amorphous TiO2, reaction Ti-O + HF → Ti-F + H-O of one molecule with one Ti-O bond, at one 1.92 Å bond picked as typical, with the attacked Ti bonded to 6 O, and the leaving O to 3 Ti at angles of 97° and 155° to the bond, in the product by r²SCAN+rVV10 (remark: a learned potential made the glass; the molecule splits at another bond first; the attacked bond doesn't fully break) -> d(Ti–O) between the attacked and leaving atoms 2.06 angstrom, distance between the attacked Ti and the F of the molecule 1.86 angstrom, r(F_mol···H_transferred) 3.16 angstrom, distance of the transferred hydrogen atom from the leaving oxygen atom 0.98 angstrom